Calculated properties

MgHf2Ni2 [P4/mbm, No. 127], (100) face, 10.8 Å slab
functional: PBEsol
density of states within about 0.2 eV of the Fermi level: 0.824 states/eV per atom

LaPdIn2, (001)-oriented film, thickness ≈ 11 Å
functional: HSE06
density of states within about 0.2 eV of the Fermi level: 0.408 states/eV per atom

La2Cr2CSi2 [I4/mmm], (100) surface, 9.9 Å film
functional: r2SCAN
density of states within about 0.2 eV of the Fermi level: 0.516 states/eV per atom
spin polarisation near the Fermi level: -8.67 %

InSn [Pmmn, No. 59], (001) face, 13.4 Å slab
functional: r²SCAN+SOC
density of states within about 0.2 eV of the Fermi level: 0.359 states/eV per atom

VIr5 [Cmmm], (100) surface, 7.6 Å film
functional: r2SCAN
density of states within about 0.2 eV of the Fermi level: 1.070 states/eV per atom

L12 MnNi3 [Pm-3m, No. 221], (311) face, 6.3 Å slab
functional: r2SCAN
density of states within about 0.2 eV of the Fermi level: 0.713 states/eV per atom
spin polarisation near the Fermi level: -54.33 %
largest spin moment on one atom: 4.082 μB

Y3Sb2Te, (10-10)-oriented film, ~11 Å thick ({211} of the parent cubic lattice), outermost Y replaced by Lu
functional: vdW-DF-cx
density of states within about 0.2 eV of the Fermi level: 0.624 states/eV per atom

V2Te3 [C2/m, No. 12], freestanding sheet, layer count 2
functional: LDA
density of states within about 0.2 eV of the Fermi level: 0.642 states/eV per atom

VHfNbC3 [P3m1, No. 156], (11-20) face, 4.7 Å slab
functional: HSE12s
density of states within about 0.2 eV of the Fermi level: 0.250 states/eV per atom

Au7Cu2 [P-62m, No. 189], (10-10) face, 20.0 Å slab
functional: BEEF-vdW
density of states within about 0.2 eV of the Fermi level: 0.271 states/eV per atom

NbNiGe [Pnma], (100) surface, 6.2 Å film
functional: r²SCAN+rVV10
density of states within about 0.2 eV of the Fermi level: 1.062 states/eV per atom

Ta2W, (001) film, about 10 Å thick, with Ti for the outermost Ta
functional: LDA
density of states within about 0.2 eV of the Fermi level: 0.814 states/eV per atom